DFT results

low-density a-InGaZnO₄ model with ρ = 4.75 g·cm⁻³, Ga atom (bonded to 4 O; 3.70 Å from the defect) at interstitial H (charge -1; as H on metal; nearest metals Ga at 1.7 Å, Zn at 1.8 Å, Ga at 3.1 Å, In at 3.4 Å and In at 3.5 Å); r2SCAN meta-GGA (remark: such values missed their lab check; a learned potential made the glass; usually not the lowest form at this charge); ⁷¹Ga NMR quadrupolar coupling parameter C_Q -16.4 MHz; electric field gradient asymmetry parameter 0.31